a-InGaZnO4 (cooling rate 270 K/ps), O atom (bonded to 2 Ga and 1 Zn at 1.84 to 2.08 Å), sample 6, generated by quenching, no defect introduced by r2SCAN meta-GGA (remark: such values missed their lab check; a learned potential made the glass; the sign means little, as η is near 1) => nuclear quadrupole coupling constant C_Q of ¹⁷O -3.94 MHz, asymmetry ηQ of the quadrupole coupling tensor 0.98